DFT results

Within HSE06-D3//r2SCAN+rVV10, AlMe3 adsorbed on 4H-SiC(000-1), with one H on each top C atom (not dissociated, surface concentration 1.02E14 cm-2) (remark: not checked against measurements) is found to have an adsorption energy referenced to half a gas-phase Al2Me6 dimer of -0.07 eV. Within RPBE-D3//r2SCAN+rVV10, AlMe2Cl adsorbed on a free monolayer of WS2 (not dissociated, surface concentration 0.72E14 cm-2) (remark: not checked against measurements) is found to have a ΔE_ads relative to ½ [Al(CH3)2Cl]2(g) of -0.06 eV. Within RPBE on rescaled rev-vdW-DF2 geometries, Si/NiAl(110) (Al–Ni-terminated surface) (1.4 silicon atoms per square nanometre, energetically most favourable site) (remark: the same calculation in rev-vdW-DF2 missed its lab check on pure metals) is found to have an adsorption energy (Si taken from solid Si, negative if exothermic) of 0.29 eV. The reaction As4(g) → As4* (adsorption of a growth species) on clean Si(001)-2×1 whose outermost atomic layer is As (2.36 nm² simulation cell) was studied in r2SCAN+rVV10 (remark: not checked against measurements), where its Ead (< 0 for a bound adsorbate) equals -0.54 eV. AlMe2Cl adsorbed on hydroxylated bixbyite Y2O3(111), with 3.1 bridging OH per nm² (not dissociated, surface concentration 0.52E14 cm-2) was studied in RPBE-D3//r2SCAN+rVV10 (remark: not checked against measurements), where its ΔE_ads relative to ½ [Al(CH3)2Cl]2(g) equals -2.31 eV. Within BEEF-vdW on rescaled rev-vdW-DF2 geometries, atomic P on the ferromagnetic Co(0001) surface (2.1 P atoms/nm², most stable site) (remark: the same calculation in rev-vdW-DF2 missed its lab check on pure metals) is found to have an adsorption energy of P relative to gas-phase PH3 − 3/2 H2 (negative = exothermic) of -1.24 eV. Within ωB97M-V//r2SCAN+rVV10, AlMe2Cl adsorbed on amorphous SiO2 with 4.1 F per nm² (not dissociated, surface concentration 0.69E14 cm-2) (remark: not checked against measurements; one small patch, and a learned potential made the glass; the surface is metastable, as it has a lower form; at best metastable, as a reacted form is lower in r2SCAN+rVV10) is found to have a ΔE_ads relative to ½ [Al(CH3)2Cl]2(g) of -0.04 eV. Within r2SCAN+rVV10, one H2O molecule on free-standing monolayer 1H-MoS2 with one Mo vacancy (remark: r2SCAN+rVV10 missed its lab check on the few such cases measured) is found to have an adsorption energy E_ads in the physisorbed state (negative when bound) of -0.192 eV. Within RPBE//r2SCAN+rVV10, the reaction GaCH3(g) → GaCH3* (adsorption of a growth species) on bare AlN(10-10) surface (1.23 nm² simulation cell) (remark: not checked against measurements) is found to have an Ead (< 0 for a bound adsorbate) of -1.68 eV. AlCl3 on Cl-terminated Si0.5Ge0.5(100)-(2×1), with one Cl per dimer atom (not dissociated, surface concentration 0.82E14 cm-2) was studied in RPBE-D3//r2SCAN+rVV10 (remark: not checked against measurements; one random arrangement of the alloy), where its Ead referenced to 0.5 Al2Cl6 equals 0.16 eV. Within rev-vdW-DF2//r2SCAN+rVV10, AlMe2Cl adsorbed on β-Si3N4(0001) with 6.0 OH and 6.0 NH per nm² (not dissociated, surface concentration 0.67E14 cm-2) (remark: not checked against measurements; the surface is metastable, as it has a lower form; a bond of the surface opens) is found to have a ΔE_ads relative to ½ [Al(CH3)2Cl]2(g) of -0.78 eV. The reaction GaCH3(g) → GaCH3* (adsorption of a growth species) on clean GaAs(111)B-2×2 (1.66 nm² cell) was studied in ωB97M-V//r2SCAN+rVV10 (remark: not checked against measurements; a bond of the slab itself opens), where its Ead (< 0 for a bound adsorbate) equals -1.77 eV.